DFT results

formula, space group, system, method, remark, work function Φ [eV]
intermetallic IrCuZnGa(100), I-4m2, film thickness 5.7 Å, vdW-DF-C09, -, 4.54
intermetallic Au2SnBi2(010), P21/m, film thickness 8.6 Å, OFR2, -, 4.09
Y4RuPt3, P4/mmm, "(110) surface, 9.7 Å film", DFT-PBEsol, -, 3.44
Ta4NbMo5, P4/mmm, "(110) surface, 9.0 Å film", r2SCAN+D3(BJ)-ATM+SOC, -, 4.62
L12 Pt3Sn(111), -, film thickness 9.3 Å, hybrid DFT (HSE06), -, 5.27
intermetallic Sc5Co4Pd(110), P4/mmm, film thickness 4.3 Å, EV93, -, 2.80
Mg3RuPd2Sn3, P-62m, "(10-10) surface, 13.1 Å film", HISS, -, 4.40
CrMoCN(11-20), P-3m1, film thickness 4.1 Å, DFT (LDA), -, 4.64
CaLaSe2 (calcium lanthanum selenide), I41/amd, "(001) surface, film thickness 14.8 Å", r2SCAN+SOC, -, 2.18
intermetallic LaAu2Zn2(100), I4/mmm, film thickness 8.2 Å, DFT (r2SCAN), -, 3.64
SrAuP (strontium gold phosphide), I41md, "(100) surface, film thickness 10.7 Å", HISS+SOC, doubtful: this k-mesh is coarse for a metal, 3.36
intermetallic Mn3Fe, -, "slab model of the (0001) surface, ~12 Å slab cut parallel to the {0001} planes of the hexagonal parent structure", DFT (r2SCAN), -, 5.03